Calculated properties

PET-OMat-S (machine-learned potential) predicts that SrZrO₃ (space group Imma) (+2.4% [010]/[001] shear strain) has an E_strained − E_unstrained of 1.949 meV per atom and a stress in shear of 1.837 GPa.

PET-MAD-S 1.6+D3(BJ) (machine-learned potential) gives ordered GaP₀.₆Sb₀.₄ (space group R3m) a volume of 23 Å3/atom.

DFT (LDA) gives WReSSe₃ (space group P3m1) an average DOS within approximately ±0.2 eV of the Fermi level of 0.460 states/eV per atom.

GFN1-xTB (tight binding) gives Co₃IrSi₈ (space group Cmmm) a wavenumber of the lowest-lying optical phonon at the Brillouin zone centre (negative if imaginary) of 29.62 cm-1.

PET-MAD-S 1.6 (machine-learned potential) gives ordered Sn₀.₁₂₅Ge₀.₁₂₅Si₀.₇₅ (space group R3m) (under 1 GPa) (remark: without LO-TO splitting) a top zone-centre optical mode of 485 cm-1.

SevenNet-l3i5 (machine-learned potential) predicts that Cd₂HgF₆ (space group Immm) has a Voigt–Reuss–Hill shear modulus of 22.45 GPa and a Hill-averaged Young's modulus of 62.30 GPa.

DFT-PBE predicts that CsCl-type BeCo has an average DOS within approximately ±0.2 eV of the Fermi level of 0.951 states/eV per atom, an average band velocity magnitude at EF of 3.487 10⁵ m/s, a spin polarisation near the Fermi level of -51.13 %, a max. atomic spin moment ms of 0.357 Bohr magnetons, a Drude plasma energy ħω_p averaged over directions of 6.990 eV and a ρ0λ averaged over transport directions of 4.818 10⁻¹⁶ Ω m².

DFT-PBEsol gives Ta₂Si (space group I4/mcm) ((100)-plane biaxial strain: +1.5%) an average DOS within approximately ±0.2 eV of the Fermi level of 0.551 states/eV per atom, an E_strained − E_unstrained of 7.386 meV per atom and a ⟨σ∥⟩ (tension positive) of 4.926 GPa.

DFT-PBEsol gives ordered Ga₀.₅Al₀.₅As (space group Cm) ((001)-plane biaxial strain: +2%) a hole effective mass (harmonic mean over directions) of 0.157 m_e, an E_strained − E_unstrained of 7.078 meV per atom and a ⟨σ∥⟩ (tension positive) of 2.429 GPa.

rev-vdW-DF2 gives GeBi₂P₂I₂ (space group R3̄m) (constrained to the GeBi₂As₂I₂ lattice) an average distance from each atom to its closest neighbor of 2.963 angstrom and a mean bond length between the P site and its 6 nearest neighbours of 2.842 angstrom.

rev-vdW-DF2 gives AgCuAl₂ (space group P2/m) ((001)-plane biaxial strain: -1.2%) a volume of 15 Å3/atom.

GFN1-xTB (tight binding) predicts that TiMo₂ReS₈ (space group Imm2) (uniaxially strained by +1% along [100], zero transverse strain) (remark: doubtful: it relaxed to a cell whose proportions differ from the given one's by over 8%) has an average DOS within approximately ±0.4 eV of the Fermi level of 0.288 states/eV per atom, an E_strained − E_unstrained of 0.711 meV per atom and a uniaxial stress (tension positive) of 1.304 GPa.